Simulation summary

cubic CoCaLiH6 (space group F-43m, No. 216), -2% biaxial strain in the (110) plane
functional: PBE0
theoretical bandgap: 5.09 eV

triclinic PbCsSe3 (space group P-1, No. 2)
functional: WC
theoretical bandgap: 0.64 eV

rhombohedral FeCsF6 (space group R-3m, No. 166), on the lattice of FrFeF6
functional: HSE06 hybrid DFT
theoretical bandgap: 4.11 eV

tetragonal PdTa8 (space group I4/mmm, No. 139)
functional: HISS
theoretical bandgap: 0.00 eV

TaHfInC (space group P-3m1)
functional: r2SCAN meta-GGA
theoretical bandgap: 0.00 eV

double perovskite strontium aluminum niobate
functional: HSE06 hybrid DFT
theoretical bandgap: 4.51 eV

tetragonal In3CuSb2S2 (space group P-4m2, No. 115)
functional: r2SCAN meta-GGA
theoretical bandgap: 0.00 eV

tetragonal VY2PO8 (space group I-4m2, No. 119)
functional: DFT-LDA
theoretical bandgap: 2.92 eV